{"formula": "gas-phase dissociation SbH(tBu)2 → SbH(tBu) + tBu", "xc": "r2SCAN-D4//ωB97X-D3(BJ)", "remark": "not checked against measurements", "bond dissociation energy at 0 K [eV]": 1.72}
{"formula": "c-BN", "case": "defect pair of a hydrogen interstitial defect and a boron vacancy, charge -1, spin 1/2, about Cs symmetry, nucleus: N with 3 B at 1.52 to 1.53 Å, with the most spin", "xc": "r2SCAN on HSE06 geometries", "remark": "in a test radical the isotropic part was over 25% off the all-electron value", "isotropic ¹⁴N hyperfine coupling a [MHz]": 56.5, "axial ¹⁴N hyperfine coupling b (A∥ = a + 2b) [MHz]": 31.6}
{"formula": "monoclinic ZrO₂", "sg": "P2₁/c", "case": "defect pair of a nitrogen atom occupying an oxygen lattice site and a calcium atom occupying a zirconium lattice site, in its lowest form at each charge", "xc": "hybrid DFT (HSE06)", "remark": "not checked against measurements", "transition level above valence band (+2/+1) [eV]": 1.90, "pressure coefficient of the transition level's height above the valence band (+2/+1) [meV/GPa]": -15, "pressure coefficient of the transition level's depth below the conduction band (+2/+1) [meV/GPa]": 11}
{"formula": "polar orthorhombic (Pca21) ZrO2 with La on 6.25% of the cation sites and compensating vacancies on 1.56% of the O sites", "case": "(001) film at +2% biaxial strain, one quasi-random Zr30La2O63 cell, uniform polarization reversal through the tetragonal structure", "xc": "HSE06 on r2SCAN+rVV10 geometries", "remark": "not checked against measurements", "switching barrier [meV per formula unit]": 27.8}